crystal  symmetry  theory  remark  magnetic moment [μB per atom]  observed
CePt  No. 63  rVV10  -  0.37  -
BiCu₃O₂(SeO₃)₂Cl  No. 59  revPBE+D3  in its own antiferromagnetic order  0.00  -
hcp Sc  P63/mmc  B3LYP  -  0.71  -
skutterudite CeOs₄P₁₂  -  vdW-DF3-opt2  -  0.00  -
KEuPSe₄  No. 11  B3LYP  -  1.00  -
HgCr2Se4  Fd-3m  AM05  -  0.86  saturation moment per atom = 0.806 μB (spinel)
gadolinium gallium garnet (Gd₃Ga₅O₁₂)  -  revPBE+D3  in its own antiferromagnetic order  0.00  -
Cr2AlC MAX phase  P63/mmc  BLYP  in its own antiferromagnetic order  0.00  -
CsOs2O6  Fd-3m  MS2  -  0.00  -
AlB2-type CrB2  P6/mmm  BLYP  in its own antiferromagnetic order  0.00  -
USi₂  No. 141  r²SCAN  in its own antiferromagnetic order  0.00  -
Ce₁₅B₈N₂₅  No. 167  r²SCANh  -  0.19  -
CrF₂  No. 14  r²SCANh  in its own antiferromagnetic order  0.00  -
clinopyroxene LiCrGe₂O₆  No. 14  RPBE  -  0.30  -
B2 LuPd  -  r²SCAN0  -  0.00  -
Ba₃Gd₂P₄S₁₆  No. 60  optB88-vdW  in its own antiferromagnetic order  0.00  -
Ni₃S₂  No. 155  HSE  -  0.00  -
CoTiO₃  No. 148  vdW-DF3-opt2  in its own antiferromagnetic order  0.00  -
hcp Ho  -  revTPSS  4f moments left out  0.00  saturation moment per atom = 10.34 μB (magnetization)
FeSi₂  No. 64  GGA-PBEsol  -  0.00  -
La₃Si₂  No. 127  HSE06+D3  -  0.12  -
EuCdGeSe₄  No. 40  vdW-DF-cx  in its own antiferromagnetic order  0.00  -
marcasite FeTe₂  -  MS2  -  0.00  -
CuHg(SeO₃)₂  No. 14  r²SCANh  in its own antiferromagnetic order  0.00  -